{"compound": "plumbic oxide", "space_group": "No. 62", "system": "(001)-oriented surface, top layer half a plane of O, then Pb, half a plane of O, 2 O, Pb, Pb, 2 O and 2 O", "method": "DFT-r2SCAN", "shift of the outer O atoms toward the vacuum, relative to the slab midplane [Å]": -0.13}
{"compound": "SrZrP2", "space_group": "No. 166", "system": "(0001)-oriented surface, top layer half a plane of Sr, then P", "method": "DFT-r2SCAN", "shift of the outer Sr atoms toward the vacuum, relative to the slab midplane [Å]": -0.33}